Calculated properties

r²SCAN+D3(BJ) predicts that tellurium-site chlorine (site 5 of 5) in monoclinic La₂Te₅ [P2₁/m, monoclinic] (1 of 20 replaced) has a substitution energy of -0.41 eV.

HISS gives the (100) surface of tetragonal ZnCuMg₆ [I4/mmm, tetragonal] (t_film = 11.0 Å) (remark: doubtful: it includes the strain energy of another functional's geometry) a specific surface energy of 0.80 J m⁻².

r2SCAN meta-GGA predicts that germanium-site antimony in orthorhombic GeSi₆C [Amm2, orthorhombic] (1 of 4 replaced) has a substitution energy of 0.91 eV.

DFT (PBEsol) predicts that a neutral platinum vacancy in cubic PtCo₄Nb [F4̄3m, cubic] (cell size N_atoms = 24) has a density of states N(E) averaged over approximately EF ± 0.4 eV of 1.371 states/eV per atom, a spin polarization around the Fermi energy of -54.33 %, a total spin magnetic moment of the cell of 17.72 μ_B and a maximum local spin moment of 1.245 μ_B.

DFT (PBEsol) predicts that rhombohedral BeCs₄P₂ [R3̄m, rhombohedral] has a lowest q = 0 optical phonon frequency ν_opt (minus sign if imaginary) of 37.42 cm-1.

MVS predicts that the (100) surface of SrTaIr [P4/nmm] (6.8 Å film) has a calculated bandgap of 0.00 eV.

r2SCAN meta-GGA predicts that the (001) surface of Y3Sc2 [C2/c] (4.1 Å film) has a work function φ of 3.07 eV.

PET-MAD-S 1.6 (machine-learned potential) predicts that Y4P4Te3Se [Cm] has a formation energy of -1.37 eV per atom.

DFT (PBEsol) predicts that cadmium-site thallium in tetragonal Cd₄BeTe₅ [I4̄, tetragonal] (1 of 12 replaced) (remark: doubtful: the moment doesn't fit the electron count, so bands are partly filled on this k-mesh) has a calculated largest energy gap near the Fermi level of 0.565 eV and a calculated E_gap (HOMO-LUMO) of 0.000 eV.

r2SCAN meta-GGA gives the (100) surface of tetragonal RuNb₇ [I4/mmm, tetragonal] (t_film = 4.6 Å) a specific surface energy of 2.39 J m⁻².

r2SCAN meta-GGA predicts that monoclinic Pd₅AgPt₂Mg₄ [C2/m, monoclinic] has a cell volume per atom of 15.7 Å³ per atom.

r2SCAN meta-GGA gives barium-site potassium (site 2 of 2) in orthorhombic TaCoBa₄O₈ [Cmmm, orthorhombic] (1 of 12 replaced) a total spin magnetic moment of the cell of 11 μ_B and a maximum local spin moment of 3.003 μ_B.

HSE06 hybrid DFT gives a neutral tellurium antisite on the selenium site in trigonal Pb₆S₃Se₂Te [P3̄m1, trigonal] (cell size N_atoms = 36) a calculated largest energy gap near the Fermi level of 0.759 eV and a calculated E_gap (HOMO-LUMO) of 0.759 eV.

LAK gives a neutral arsenic antisite on the phosphorus site (site 5 of 6) in triclinic ordered Ga₀.₅Al₀.₅P₀.₇₅As₀.₂₅ [P1, triclinic] (pure-element reservoirs, 32-atom supercell) (remark: doubtful: it includes the strain energy of another functional's geometry) a ΔEf of 0.41 eV.

r2SCAN meta-GGA gives indium-site lead (next to 4 As) in monoclinic Al₅In₂P₂As₅ [Cm, monoclinic] (1 of 6 replaced) an a-axis lattice constant of 17.69 angstrom, a b-axis lattice constant of 4.053 angstrom, a c-axis length of 10.00 angstrom, a mean distance between the dopant and its 4 nearest neighbours of 2.756 angstrom and a relative change in mean atomic volume of 0.916 %.

r2SCAN meta-GGA predicts that a neutral Se vacancy (site 1 of 3) in Sc5TeSe5 [P-1] (33-atom cell) has a density of states N(E) averaged over approximately EF ± 0.4 eV of 0.565 states/eV per atom.

r²SCAN+rVV10 gives a neutral O interstitial in Ru3IrCu2Al6 [P4/mmm] (48-atom cell) a density of states N(E) averaged over approximately EF ± 0.4 eV of 0.450 states/eV per atom.

r2SCAN meta-GGA predicts that a (100) slab of NiNbAs (roughly 9 Å in thickness, outermost As sites occupied by Sb) has a work function φ of 4.73 eV.

HSE06 hybrid DFT gives the (100) surface of Li2GeF6 [P42/mnm] (9.2 Å film) a VBM depth below vacuum of 9.51 eV.

r2SCAN meta-GGA predicts that a neutral niobium vacancy in tetragonal NbCoGe₂ [P4/nmm, tetragonal] (cell size N_atoms = 32) has a density of states N(E) averaged over approximately EF ± 0.4 eV of 0.588 states/eV per atom.

r2SCAN meta-GGA gives the (111) surface of cubic GaTi₃ [Pm3̄m, cubic] (t_film = 6.9 Å) a work function φ of 4.19 eV.

r²SCAN+rVV10 gives molybdenum-site tungsten in tetragonal CuMo [P4/mmm, tetragonal] (1 of 16 replaced) a density of states N(E) averaged over approximately EF ± 0.4 eV of 0.652 states/eV per atom.

r²SCAN+SOC gives magnesium-site cadmium in tetragonal AgLaMgCa [P4mm, tetragonal] (1 of 8 replaced) (remark: doubtful: it includes the strain energy of another functional's geometry) a substitution energy of -0.56 eV.

SevenNet-0 (machine-learned potential) gives cubic ordered AlAs₀.₂₅P₀.₇₅ [Pm3̄m, cubic] a polycrystalline transverse sound velocity of 4.138 km/s and a θD from elastic constants of 534.7 K.

PET-OMat-S (machine-learned potential) predicts that CuSbSe [P213] has a formation energy of -0.07 eV per atom.

GW (G₀W₀@r²SCAN) gives a neutral O vacancy (site 1 of 2) in CuAsO4 [C2/c] (36-atom cell) a calculated largest energy gap near the Fermi level of 2.328 eV and a calculated E_gap (HOMO-LUMO) of 2.328 eV.

HSE06 hybrid DFT predicts that cubic Al₄CdMnO₈ [F4̄3m, cubic] has a formation energy of -2.72 eV per atom.

SOGGA gives a (101̄0) slab of Pt₂Fe (roughly 13 angstroms thick) a net spin moment of 1.30 μB/atom.

HSE06 hybrid DFT gives the (101̄0) surface of hexagonal AlY₆Sb₂ [P6̄2m, hexagonal] (t_film = 7.1 Å) (remark: doubtful: it includes the strain energy of another functional's geometry) a specific surface energy of 0.89 J m⁻².

TM gives rhombohedral HfMg₂GeO₆ [R3, rhombohedral] (remark: doubtful: the cell isn't fully relaxed) an electron band mass of 0.45 m₀.

r²SCAN+rVV10 predicts that the (110) surface of Heusler InCu₂Mn (t_film = 4.3 Å) has a specific surface energy of 1.38 J m⁻².

r2SCAN meta-GGA predicts that silver-site lead in tetragonal AZTS (Ag₂ZnSnS₄) [I4̄2m, tetragonal] (1 of 8 replaced) has an a-axis lattice constant of 5.543 angstrom, a c-axis length of 12.35 angstrom, a mean distance between the dopant and its 4 nearest neighbours of 2.806 angstrom and a relative change in mean atomic volume of 3.464 %.